Calculated properties

| crystal | symmetry | system | method | remark | result |
|---|---|---|---|---|---|
| baddeleyite-type hafnium dioxide | - | Nb_Hf-Sn_Hf pair | PBE0 | - | binding energy of the complex for Nb_Hf• + Sn_Hf× → (Nb_Hf-Sn_Hf)• (energy released on pairing) 0.11 eV; binding energy of the complex for Nb_Hf× + Sn_Hf× → (Nb_Hf-Sn_Hf)× (energy released on pairing) 0.08 eV; binding energy of the complex for Nb_Hf× + Sn_Hf′′ → (Nb_Hf-Sn_Hf)′′ (energy released on pairing) 0.18 eV; binding energy of the complex for Nb_Hf′ + Sn_Hf′′ → (Nb_Hf-Sn_Hf)′′′ (energy released on pairing) -0.27 eV |
| Cd4Te3S(010) surface | Pmm2 | top layer CdTe, then CdTe and CdTe, from the bulk band edges | DFT-HSE06 | - | VBM depth below vacuum 5.70 eV |
| Tb2SiCl2 | P-3m1 | Mg on Tb's site | DFT-HSE06 | 4f levels left out | trap level Et − Ev (0/-) 0.03 eV; trap depth Ec − Et (0/-) 0.16 eV |
| MoTiC2(10-11) surface | R-3m | top layer half a layer of Ti, then C | DFT-r2SCAN | - | mean of the two principal surface stresses (tension positive) -0.6 N/m |
| Sr3Ba3As2P4(10-11) surface | P-62m | top layer half a layer of Sr, then Ba, from the bulk band edges | DFT-HSE06 | - | E_vac − E_CBM 1.80 eV |
| SnPtCa | Pnma | neutral V_Sn center, Sn-rich chemical potentials | DFT-r2SCAN | - | E_f 2.29 eV |
| Ca2ZnN2 | I4/mmm | Ca vacancy | r2SCAN with HSE06 band edges | further charges may be stable | 300 K emission peak width (FWHM) for capture of a CBM electron by the +2 charge state 0.36 eV |
| MgNi2Sb | Fm-3m | (100) surface, ending in half a plane of MgSb over 2 Ni | DFT-r2SCAN | - | work function φ 3.90 eV |
| ferroelectric strontium bismuth tantalum oxide | - | neutral V_O center, 8b lattice site, (x, y, z) = (0.25, 0.02, 0.3), O-rich chemical potential limit | DFT-r2SCAN | - | E_f 3.77 eV |
| RuSbS | P2_1/c | O_S center | r2SCAN with HSE06 band edges | further charges may be stable | number of unpaired electrons in the 0 charge state 0.00; number of unpaired electrons in the -1 charge state 1; number of unpaired electrons in the -2 charge state 0.00 |
| ScCrN2 | R-3m | (10-14) surface, ending in ScCrN2 over ScCrN2 | DFT-r2SCAN | - | calculated surface bandgap Eg 1.11 eV |
| NiAs-type chromium monoantimonide(10-11) surface | - | top layer half a layer of Cr, then Sb | DFT-r2SCAN | - | surface energy per unit area 1.11 J/m2 |
| SnCdAg2Se2S2 | Fmm2 | Fe_Sn center | r2SCAN+rVV10 with HSE06 band edges | - | number of unpaired electrons in the 0 charge state 4; number of unpaired electrons in the -1 charge state 5 |
| Cd3HgS4 | P-43m | H_i center | r2SCAN+rVV10 with HSE06 band edges | - | trap level Et − Ev (+/0) 1.65 eV; trap depth Ec − Et (+/0) 0.01 eV |
| wurtzite aluminium nitride | - | Al-vacancy-assisted migration of Al-site Sn, -2 charge state | RPA+ on r2SCAN's orbitals | this method missed its lab check | migration energy barrier Em within the (0 0 1) plane 2.72 eV |
| SrBiC2O6 | C2/c | Bi_Sr + Sr_Bi antisite pair, charge: 0 | DFT-r2SCAN | Another defect let the crystal relax to a form that is 5 meV per atom lower, so the crystal may be unstable, though in a metal so small a gain may come from the sampling of k-points | formation energy of a pair of neighbouring anti-site defects 1.16 eV |
| SnGe3(101) surface | P-4m2 | top layer SnGe, then Ge and, on the other side, top layer Ge, then Ge and SnGe | DFT-r2SCAN | - | averaged surface energy E_surf 0.93 J/m2; mean surface stress (fxx + fyy)/2 (tension positive) 0.5 N/m |
| AgCuIn2Te2Se2 | C2 | (20-1) surface, ending in Se over AgIn, from the bulk band edges | r2SCAN+rVV10 | - | E_vac − E_CBM 4.91 eV |
| BiPd2La2(100) surface | P4/mbm | top layer La, then Pd | r2SCAN+rVV10 | - | mean of the two principal surface stresses (tension positive) 0.7 N/m |
| InEu3O | Pm-3m | Cu in dilute solid solution | r2SCAN+rVV10 | it replaces In | solution energy at the solubility limit 0.40 eV; volume change ΔV -6.6 Å³ per solute atom; μ_solute 0.2 μ_B |
| Bi2Ba3Te2S4(0001) surface | R-3m | top layer Te, then Bi | r2SCAN+rVV10 | - | surface energy per unit area 0.15 J/m2 |
| Ge0.938Mg0.062Se | Pnma | random solid solution | r2SCAN+rVV10 | - | mean nearest-neighbour Ge–Se distance 2.56 Å; mean nearest-neighbour Mg–Se distance 2.60 Å |
| Ga4SrO7 | C2/c | Sr vacancy diffusion, ion charge: 2, path: the easiest | HSE06 on a learned potential's paths | - | diffusion barrier 3.49 eV |
| BaSiN2 | Cmce | interstitial N | r2SCAN with HSE06 band edges | - | zero-phonon line energy E_ZPL for capture of an electron by the defect with charge 0 2.30 eV; lattice reorganization energy λ (e⁻ capture, initial q = 0) 0.70 eV; ⟨ħω⟩ (e⁻ capture, initial q = 0) 80 meV; lower bound on the electron–phonon coupling strength (Huang–Rhys S) for electron capture at defect charge 0 8.7; classical activation energy for non-radiative electron capture by a centre of charge 0 0.92 eV; free-to-bound emission peak (radiative electron capture, initial q = 0) 1.60 eV |